We ran r2SCAN+rVV10 on RbBiSnBr6 (P312) and found that its conduction-band effective mass parallel to the ab plane is 0.59 m0 and its electron m* (∥ c) is 1.3 m0.
When Cu2O(SO4) (C2/m) is calculated with r2SCAN, the electron effective mass along b is 6.3 m0 and the mn* at 19° to the bc-plane normal is 14 m0.
We ran r2SCAN+U on Rb2Cr2O(AsO4)2 (Pnma) and found that its electron effective mass along b is 0.84 m0 and its electron effective mass along the a axis is 24 m0.
When CaCl2 (Pbcn) is calculated with r2SCAN+rVV10, the electron m* (∥ c) is 0.72 m0, the electron effective mass along b is 1.2 m0 and the electron effective mass along the a axis is 1.4 m0.
When RbCeAuS3 (Cmcm) is calculated with r2SCAN+rVV10, the electron effective mass along the a axis is 15 m0.
We ran r2SCAN on Zr2NiRuBi2 (I-42d) and found that its conduction-band effective mass parallel to the ab plane is 0.61 m0 and its electron m* (∥ c) is 1.2 m0.
We ran r2SCAN+rVV10 on C12H12N2O8S (P-1) and found that its electron effective mass at 10° from the normal to the ab plane is 3.1 m0 and its me* at 8° from b is 4.6 m0.
When VP2O7 (P2_1/c) is calculated with r2SCAN+U, the me* at 3° from a is 14 m0.
We ran r2SCAN+rVV10 on (H3O)Cl·H2O (P2_1/c) and found that its electron effective mass at 19° from the normal to the ab plane is 0.43 m0, its electron effective mass along b is 0.44 m0 and its me* at 19° from a is 0.46 m0.
We ran r2SCAN+rVV10 on LaMgGeBr (R-3m) and found that its conduction-band effective mass parallel to the ab plane is 0.58 m0 and its electron m* (∥ c) is 0.67 m0.
When Lu2PbAt2 (P-3m1) is calculated with r2SCAN+rVV10, the conduction-band effective mass parallel to the ab plane is 0.26 m0 and the electron m* (∥ c) is 1.2 m0.
We ran r2SCAN+rVV10 on ordered MoTe0.5Se1.5 (P3m1) and found that its conduction-band effective mass parallel to the ab plane is 0.52 m0 and its electron m* (∥ c) is 11 m0.